Simulation summary

formula	space group	system	theory	remark	result
InAl₂N₃	Cmc2₁	valence-band holes	PBEsol on HSE06 bands + spin-orbit coupling	Along at least one direction, the mobility isn't converged	drift mobility μ_a along a at T = 300 K 17 cm2/V·s; b-axis drift mobility (300 K) 18 cm2/V·s; 300 K charge-carrier drift mobility parallel to the c-axis 28 cm2/V·s
3R-WS₂	R3m	electron carriers	PBEsol on HSE06 bands + spin-orbit coupling	The mobility isn't shown to be converged with the carriers' mesh of wavevectors; Its two meshes differ by a factor of 1.5 or more, so the mobility and what follows from it may be far off; The power factor isn't converged with the carriers' mesh of wavevectors	charge-carrier drift mobility μ at a temperature of 300 K 1400 cm2/V·s; weighted carrier mobility at 300 K 1700 cm2/V·s; diffusion constant at 300 K 36 cm²/s; momentum relaxation time at 300 K 420 fs; conductivity effective mass at 300 K 0.55 mₑ; total DOS mass m_d* at T = 300 K 1.2 mₑ
ordered ZnTe₀.₅Se₀.₅	P-4m2	valence-band holes	PBEsol on HSE06 bands + spin-orbit coupling	-	drift mobility μ_a along a at T = 300 K 200 cm2/V·s; 300 K charge-carrier drift mobility parallel to the c-axis 120 cm2/V·s
chalcopyrite ZnSiP₂	I-42d	valence-band holes	PBEsol on HSE06 bands + spin-orbit coupling	The power factor isn't converged with the carriers' mesh of wavevectors	drift mobility μ_a along a at T = 300 K 360 cm2/V·s; 300 K charge-carrier drift mobility parallel to the c-axis 480 cm2/V·s
2H-SnS₂	P-3m1	valence-band holes	PBEsol on HSE06 bands + spin-orbit coupling	-	charge-carrier drift mobility μ at a temperature of 300 K 6.4 cm2/V·s; weighted carrier mobility at 300 K 110 cm2/V·s; diffusion constant at 300 K 0.17 cm²/s; momentum relaxation time at 300 K 5.6 fs; acoustic phonon contribution to resistivity (to the nearest 5%) 35; conductivity effective mass at 300 K 1.5 mₑ
ordered GeTe₀.₈₇₅Se₀.₁₂₅	R3m	electron carriers	PBEsol on HSE06 bands + spin-orbit coupling	Along at least one direction, the mobility isn't converged	drift mobility μ_a along a at T = 300 K 480 cm2/V·s; 300 K charge-carrier drift mobility parallel to the c-axis 1400 cm2/V·s
rock-salt BaO	Fm-3m	electron carriers	PBEsol on HSE06 bands	-	charge-carrier drift mobility μ at a temperature of 300 K 45 cm2/V·s; weighted carrier mobility at 300 K 56 cm2/V·s; diffusion constant at 300 K 1.2 cm²/s; momentum relaxation time at 300 K 13 fs; acoustic phonon contribution to resistivity (to the nearest 5%) 5; conductivity effective mass at 300 K 0.51 mₑ
ordered MgTe₀.₇₅Se₀.₂₅	P-4m2	electron carriers	PBEsol on HSE06 bands + spin-orbit coupling	-	charge-carrier drift mobility μ at a temperature of 300 K 320 cm2/V·s; weighted carrier mobility at 300 K 34 cm2/V·s; diffusion constant at 300 K 8.3 cm²/s; momentum relaxation time at 300 K 43 fs; acoustic phonon contribution to resistivity (to the nearest 5%) 5; conductivity effective mass at 300 K 0.24 mₑ
Ga₂Te₅	I4/m	valence-band holes	PBEsol on HSE06 bands + spin-orbit coupling	The mobility isn't shown to be converged with the carriers' mesh of wavevectors	charge-carrier drift mobility μ at a temperature of 300 K 46 cm2/V·s; weighted carrier mobility at 300 K 250 cm2/V·s; diffusion constant at 300 K 1.2 cm²/s; momentum relaxation time at 300 K 12 fs; conductivity effective mass at 300 K 0.47 mₑ; total DOS mass m_d* at T = 300 K 3.1 mₑ
phenacite-type Ge₃N₄	-	valence-band holes	PBEsol on HSE06 bands	At their thermal speed the carriers would travel less than 0.5 nm between collisions, so transport in bands, which the calculation assumes, doesn't hold	drift mobility μ_a along a at T = 300 K 1.1 cm2/V·s; 300 K charge-carrier drift mobility parallel to the c-axis 6.5 cm2/V·s
tetragonal BaO₂	-	valence-band holes	PBEsol on HSE06 bands + spin-orbit coupling	At their thermal speed the carriers would travel less than 0.5 nm between collisions, so transport in bands, which the calculation assumes, doesn't hold	charge-carrier drift mobility μ at a temperature of 300 K 1.8 cm2/V·s; weighted carrier mobility at 300 K 17 cm2/V·s; diffusion constant at 300 K 0.047 cm²/s; momentum relaxation time at 300 K 3.1 fs; acoustic phonon contribution to resistivity (to the nearest 5%) 15; conductivity effective mass at 300 K 3.0 mₑ
chalcopyrite MgSiAs₂	-	valence-band holes	PBEsol on HSE06 bands + spin-orbit coupling	-	charge-carrier drift mobility μ at a temperature of 300 K 450 cm2/V·s; weighted carrier mobility at 300 K 100 cm2/V·s; diffusion constant at 300 K 12 cm²/s; momentum relaxation time at 300 K 100 fs; acoustic phonon contribution to resistivity (to the nearest 5%) 5; conductivity effective mass at 300 K 0.39 mₑ
ordered In₀.₅Al₀.₅N	Pmc2₁	electron carriers	PBEsol on HSE06 bands	-	charge-carrier drift mobility μ at a temperature of 300 K 800 cm2/V·s; weighted carrier mobility at 300 K 83 cm2/V·s; diffusion constant at 300 K 21 cm²/s; momentum relaxation time at 300 K 100 fs; acoustic phonon contribution to resistivity (to the nearest 5%) 25; conductivity effective mass at 300 K 0.23 mₑ
hexagonal diamond Si	-	valence-band holes	PBEsol on HSE06 bands + spin-orbit coupling	-	drift mobility μ_a along a at T = 300 K 1500 cm2/V·s; 300 K charge-carrier drift mobility parallel to the c-axis 990 cm2/V·s
A-type La₂O₃	-	valence-band holes	PBEsol on HSE06 bands + spin-orbit coupling	Along at least one direction, the mobility isn't converged; At their thermal speed the carriers would travel less than 0.5 nm between collisions, so transport in bands, which the calculation assumes, doesn't hold	charge-carrier drift mobility μ at a temperature of 300 K 3.3 cm2/V·s; weighted carrier mobility at 300 K 91 cm2/V·s; diffusion constant at 300 K 0.085 cm²/s; momentum relaxation time at 300 K 4.6 fs; conductivity effective mass at 300 K 2.5 mₑ; total DOS mass m_d* at T = 300 K 9.1 mₑ
Sb₂TeSe₂	R3m	valence-band holes	PBEsol on HSE06 bands + spin-orbit coupling	The mobility isn't shown to be converged with the carriers' mesh of wavevectors; Its two meshes differ by a factor of 1.5 or more, so the mobility and what follows from it may be far off; The power factor isn't converged with the carriers' mesh of wavevectors	drift mobility μ_a along a at T = 300 K 500 cm2/V·s; 300 K charge-carrier drift mobility parallel to the c-axis 340 cm2/V·s
CuAu-ordered InGaP2	P-4m2	electrons	PBEsol on HSE06 bands	-	drift mobility μ_a along a at T = 300 K 3000 cm2/V·s; 300 K charge-carrier drift mobility parallel to the c-axis 2700 cm2/V·s
1T-PtS2	P-3m1	holes	PBEsol on HSE06 bands + spin-orbit coupling	Along at least one direction, the mobility isn't converged	drift mobility μ_a along a at T = 300 K 44 cm2/V·s; 300 K charge-carrier drift mobility parallel to the c-axis 31 cm2/V·s
FeSi-type RuSi	P213	electrons	PBEsol on HSE06 bands + spin-orbit coupling	-	charge-carrier drift mobility μ at a temperature of 300 K 9.1 cm2/V·s; weighted carrier mobility at 300 K 540 cm2/V·s; diffusion constant at 300 K 0.24 cm²/s; momentum relaxation time at 300 K 11 fs; acoustic phonon contribution to resistivity (to the nearest 5%) 30; conductivity effective mass at 300 K 2.1 mₑ
tetragonal GeO₂	-	valence-band holes	PBEsol on HSE06 bands	-	charge-carrier drift mobility μ at a temperature of 300 K 38 cm2/V·s; weighted carrier mobility at 300 K 58 cm2/V·s; diffusion constant at 300 K 0.98 cm²/s; momentum relaxation time at 300 K 29 fs; acoustic phonon contribution to resistivity (to the nearest 5%) 5; conductivity effective mass at 300 K 1.4 mₑ